Computed values

We ran r²SCAN on an O atom (bonded to 2 Ga; 3.40 Å from the defect) at an O vacancy (charge +2; the missing O was bonded to 1 In and 2 Ga; nearest metals Ga at 1.6 Å, Ga at 2.1 Å, In at 2.3 Å, In at 3.3 Å and Zn at 3.6 Å) in a-InGaZnO4 cooled at a rate of 270 × 10¹² K/s (remark: such values missed their lab check; a learned potential made the glass; includes a lasting rearrangement of the glass) and found that its ¹⁷O quadrupolar coupling constant C_Q is -4.79 MHz and its asymmetry parameter η of the electric field gradient tensor is 0.86.